HSE06 (relaxed in HSE06) run on V_O containing one H in amorphous Al_1Sn_2Zn_4O_x, average over sites (remark: a learned potential made the glass; not checked against measurements) finished: reaction energy per H of filling the vacancy from H2 gas (negative if favourable) (charge 0 when empty and +1 when filled, Fermi level at the conduction band minimum) = -0.20 eV, reaction energy per H of filling the vacancy from H2 gas (negative if favourable) (charge +2 when empty and +1 when filled, Fermi level at the conduction band minimum) = -0.66 eV